Simulation summary

| formula | space group | method | bulk modulus K [GPa] |
|---|---|---|---|
| CsCl-type RuSi | Pm-3m | r²SCAN | 281 |
| monoclinic NaY2RuO6 | P21/c | r²SCAN | 122 |
| tetragonal NbMoMn4InSn | P4/mmm | r²SCAN | 114 |
| orthorhombic YMoN2 | Pnma | r²SCAN | 225 |